DFT results

We ran r2SCAN with spin-orbit coupling, by independent particles and with the shift to HSE06's gap on RbLi2Bi2SbTe3Se3 (space group C2/m) (gap: HSE06, wavelength: 500, thickness: 500) and found that its spread of the absorption onset energy E_onset between polarisations (with SOC) is 0.31 eV, its absorption coefficient at 500 nm with SOC is 35.21 per μm, its upper limit of solar power conversion efficiency (PCE) for a 500 nm film with SOC included is 24.5 % and its ε∞ (IPA+SOC) is 11.86.

When Bi₆MoO₉Cl₆ (space group C2/m, #12) (gap: HSE06, wavelength: 589, thickness: 500) is calculated with r2SCAN with spin-orbit coupling, by independent particles and with the shift to HSE06's gap, the spread of the absorption onset energy E_onset between polarisations (with SOC) is 0.37 eV, the absorption coefficient at 589 nm with SOC is 0 per μm, the upper limit of solar power conversion efficiency (PCE) for a 500 nm film with SOC included is 1.0 %, the ε∞ (IPA+SOC) is 5.58 and the Abbe number νd with spin-orbit interaction included is 16.4.